DFT-LDA predicts that In4GaB2As7 [Imm2] (remark: doubtful: it includes the strain energy of another functional's geometry) has an energy of formation of -0.01 eV/atom. SOGGA gives Ba3Fe2Se9Sr [No. 156] (P = 3 GPa) (remark: not the ground state) a computed band gap of 0.00 eV. HSE06+D3(BJ) gives Hf2NbSSe2Te3 [No. 8] a density of states within about 0.2 eV of the Fermi level of 0.301 states/eV per atom. DFT (PBEsol) gives BaMg3O6Sr2 [No. 5] (+4.5% shear deformation between [100] and [010]) a computed smallest direct gap of 3.237 eV. HSE06 hybrid DFT gives Sr2BiI [Imma] a computed band gap of 0.88 eV. r2SCAN meta-GGA gives Mg2AsBiO6 [R3] a volume of 11.3 Å³/atom. r2SCAN meta-GGA gives Pb2Ge3C [Cm] (at 4 GPa) a computed band gap of 0.00 eV. PET-OMAD-S (machine-learned potential) gives HfZrSn2As2 [P4mm] an elastic constant C11 of 102.0 GPa, an elastic constant C12 of 173.0 GPa, an elastic constant C13 of 67.90 GPa, an elastic constant C33 of 163.7 GPa and an elastic constant C44 of 41.29 GPa. DFT (PBEsol) predicts that MgCd5Se3Te3 [Pm] has an energy of formation of -0.55 eV/atom. MACE-MPA-0 (machine-learned potential) predicts that Ba3O9Ru2Sc [No. 164] (remark: without LO-TO splitting) has a top optical phonon of 702 cm-1. HSE06+D3 gives ZrSn2S4Se2 [Cm] a computed smallest direct gap of 1.919 eV and a hole mass (harmonic mean over directions) of 0.439 m_e. HSE06 hybrid DFT predicts that FO2RbSe [No. 11] has a computed band gap of 5.20 eV. r2SCAN meta-GGA gives GeSn3Te4 [No. 13] a volume of 31.3 Å³/atom. MACE-MPA-0 (machine-learned potential) gives AlLa2LuO6 [No. 6] an energy of formation of -3.49 eV/atom. r²SCANh predicts that Ca2LaInS4 [Imma] (Imma order with 62% unlike pairs) (remark: doubtful: it includes the strain energy of another functional's geometry) has an energy relative to the P2/m order of 9.028 meV/atom. PBEsol+D3 gives KNaSrCaI6 [R3] a computed smallest direct gap of 3.941 eV.